First-principles data

When Cl substituting for Se (site 1 of 2) in Y8C3NSe4 (R-3m) (1 in 8) is calculated with GGA-PBEsol, the electronic DOS in a window of about ±0.4 eV centered on the Fermi energy is 0.210 states/eV per atom.
We ran GGA-PBEsol on the Sn_Al defect (site 1 of 3) in Al₄Cu₃PdLa₂ (P4̄m2) (1 of 16 replaced) and found that its electronic DOS in a window of about ±0.4 eV centered on the Fermi energy is 0.640 states/eV per atom.